We ran HISS on a Si vacancy near the interface of SiO2 on Si0.75Ge0.25(001) strained to Si (7.8 Å into the Si0.75Ge0.25 from interface 1, at a site bonded to 1 Ge + 3 Si) (remark: one site in one model; the same calculation in HSE06 missed its lab check) and found that its effective correlation energy U (charge +1) is 0.36 eV, its effective correlation energy U (charge 0) is 0.53 eV and its effective correlation energy U (charge -1) is 0.42 eV.

When WO₂Cl₂(ads) on Si-terminated t-WSi₂(112) (I precoverage = 5.6 nm⁻²) (1.24 nm² cell) is calculated with r²SCAN+rVV10//rev-vdW-DF2 (remark: the same calculation in rev-vdW-DF2 missed its lab check on clean surfaces; the surface itself rearranges; the layer rearranges into a lower form than its reference; an adsorbed state may be short-lived; it may split as it lands; may include a further rebuilding of the surface), the change in adsorption energy from the clean surface (positive if weaker) is 1.64 eV.

When Pca2₁ HfO₂ with 12.5% La on cation sites, compensated by vacancies on 3.12% of O sites ((001) film at +2% biaxial strain, one quasi-random Hf28La4O62 cell, single domain, axis 1 the long one and 3 along the polarization as counted from fluorite) is calculated with r²SCAN (remark: not checked against measurements; the polar phase is strongly distorted), the elastic constant C44 is 69 GPa, the elastic constant C55 is 37 GPa and the elastic constant C66 is 56 GPa.

When the removal of one surface atom as Au(g) on initially bare Au(111), after adsorbing 3.4 O per nm² (0.87 nm² cell) is calculated with r²SCAN+rVV10 (remark: not checked against measurements; a rebuilt layer, which a real surface needn't reach; an upper bound), the removal energy (at the easiest site found, with any ligands taken from the surface) is 3.96 eV.

When the aqueous cleavage of the Si-O bond of SiF3-OSi(OH)3 (a cluster model of SiO2) by acetic acid (3 further explicit waters, etchant at 1 mol/L, an alternative to the lowest path found, associative path) is calculated with LC-ωPBE-D3(BJ)/SMD//B3LYP-D4 (remark: this method missed its lab check), the Gibbs energy barrier at 25 °C (largest rise from the reactants or any minimum reached first) is 58.4 kJ/mol.

We ran HISS on near-interface Sn_In in an a-Al₂O₃/a-In₃GaZn₂O₈ stack (0.0 Å into the amorphous Al2O3 from interface 1, at a site bonded to 5 O, Fermi level at the VBM of amorphous In3GaZn2O8, against grey Sn and tetragonal In) (remark: one site in one model; a hybrid's energy for a metal is a doubtful reference; not checked against measurements) and found that its formation energy (charge +1) is -2.68 eV.

We ran r²SCAN+rVV10 on one triplet O2 molecule in a-Hf₂Si₂O₅N₂ (at one cell's lowest site, centred 2.63 Å from the nearest atom of the undisturbed glass, closest contact O to O 2.66 Å) (remark: not checked against measurements; a learned potential made the glass; the search can miss sites where the gas takes an electron or reacts) and found that its solution energy (from the free gas, negative if bound) is -0.09 eV and its zero-point correction to the solution energy is 0.04 eV.

When a single Pd adatom on monolayer MoTe2 is calculated with r²SCAN+rVV10, the distance to the nearest Te atom (at its lowest site) is 2.54 Å, the height above the clean surface's outermost atom (at its lowest site) is 1.30 Å, the Bader charge (at its lowest site) is -0.18 e and the magnitude of its Hirshfeld spin moment (at its lowest site) is 0.00 μB.

When the gas-phase oxidative-addition pathway from Ir(CH₂CHCH₂)(CO)₃ + N₂H₄ to Ir(CH₂CHCH₂)(NH₂)₂(CO)₃ is calculated with PBE0-D3(BJ)//ωB97X-D3(BJ) (remark: the same calculation in ωB97M-V missed its lab check on activation energies), the activation enthalpy at 298 K (from separated reactants, singlet path) is 252.6 kJ/mol.

We ran harmonic transition-state theory on rev-vdW-DF2 on the dissociation of adsorbed SiHBr₂ into adsorbed SiHBr and Br on Mo/Si-terminated tetragonal MoSi₂(110) (remark: this method missed its lab check on barriers; the saddle has no imaginary mode on a rigid slab; the saddle is mainly another motion than the bond's breaking) and found that its log10 of the forward rate constant in s⁻¹ (200 °C) is 10.1, its log10 of the forward rate constant in s⁻¹ (300 °C) is 10.6, its log10 of the forward rate constant in s⁻¹ (400 °C) is 10.9 and its log10 of the backward rate constant in s⁻¹ (300 °C, per site at unit coverages) is 9.8.

When the gas-phase insertion Si(CH3)3(N(CH3)2) + GeH2 → CH3GeH2Si(CH3)2N(CH3)CH3 is calculated with transition-state theory with Eckart tunneling on PBE0-D3(BJ)//ωB97X-D3(BJ) (remark: the same calculation in ωB97M-V missed its lab check on rates; may be far slower at low pressure), the log10 of the rate constant in cm³ molecule⁻¹ s⁻¹ (100 °C, high-pressure limit) is -20.7, the log10 of the rate constant in cm³ molecule⁻¹ s⁻¹ (200 °C, high-pressure limit) is -19.6, the log10 of the rate constant in cm³ molecule⁻¹ s⁻¹ (300 °C, high-pressure limit) is -18.8 and the log10 of the rate constant in cm³ molecule⁻¹ s⁻¹ (400 °C, high-pressure limit) is -18.3.

We ran PBEsol ΔSCF on r²SCAN+rVV10 geometries on a surface Al atom (bonded to 3 O, and to Cl of the adsorbate; 0.5 Å above the adsorbate-free surface's top heavy atom) beside reacted WOCl4 (split into Cl2OW (on Al and O) and 2 × Cl (on Al)) on bare alpha-Al₂O₃ (0001) (coverage 0.73 per nm²) (remark: its lab check passed, but had no case like this; its calibration, in a metal, may not carry over; other products may be lower) and found that its core-level Al 2p3/2 binding energy (from the vacuum level of the adsorbate-free surface, calibrated to one measured line) is 77.91 eV.

When the aqueous cleavage of the Si-Sb bond of SiF3-SbH2 (a cluster model of antimony-doped silicon) by water (3 further explicit waters, in pure water, associative path) is calculated with DLPNO-CCSD(T)/CBS//B3LYP-D4 plus ωB97M-V/SMD solvation (remark: this method missed its lab check), the Gibbs energy of the reactant complex relative to the separated reactants (25 °C) is 31.3 kJ/mol, the Gibbs energy of the first transition state relative to the separated reactants (Si-O forms and H transfer, 25 °C) is 62.9 kJ/mol, the Gibbs energy of the first intermediate relative to the separated reactants (adduct, 25 °C) is 28.5 kJ/mol, the Gibbs energy of the second transition state relative to the separated reactants (Si-Sb breaks, 25 °C) is 61.4 kJ/mol, the Gibbs energy of the second intermediate relative to the separated reactants (with the bond broken and a new group on the center, 25 °C) is 50.3 kJ/mol and the Gibbs energy of the third transition state relative to the separated reactants (3 H transfers, 25 °C) is 57.3 kJ/mol.

When polar Pca2₁ HfO₂ with cation-site fractions of 6.25% La and 6.25% Ta (clamped to the polar phase's (001) plane at 0% biaxial strain, in its own lowest orientation, one quasi-random Hf28La2Ta2O64 cell) is calculated with r²SCAN+rVV10, the effective coordination number of O is 3.3 and the mean bond length of O is 2.131 Å.

When the step CH₃CH₂I* → C₂H₅* + I* on hfac-precovered Ir(111) (1.9 hfac/nm²) (1.61 nm² cell, hfac: hexafluoroacetylacetonate) is calculated with RPBE//rev-vdW-DF2 (remark: not checked against measurements), the reaction energy (each species adsorbed separately) is -1.09 eV.

When Sc on Hf's site next to interstitial H in monoclinic HfO2 in P21/c (charge 0, atom: O with 1 H at 0.99 Å, 2 Hf at 2.16 to 2.24 Å and 1 Sc at 2.19 Å, 1.0 Å from the defect) is calculated with r²SCAN, the Bader charge of O (ground state) is -1.36 e and the change in the Bader charge of O (from the perfect crystal) is -0.07 e.